Calculated properties

MACE-MPA-0 (machine-learned potential) predicts that VRuIrGa (F-43m) (under 3 GPa pressure) (remark: without LO-TO splitting) has a highest optical phonon frequency at Γ of 231 cm-1.
r²SCAN+D3(BJ) gives BeZn$_3$Te$_4$ (P-4m2) (remark: without LO-TO splitting) a highest optical phonon frequency at Γ of 464 cm-1.
r²SCAN gives half-Heusler MgPtSb (F-43m) (-1% biaxial strain in the (110) plane) (remark: without LO-TO splitting) a highest optical phonon frequency at Γ of 249 cm-1.
GGA-PBEsol predicts that Rb2AuBr (Cmcm) (remark: without LO-TO splitting) has a highest optical phonon frequency at Γ of 110 cm-1.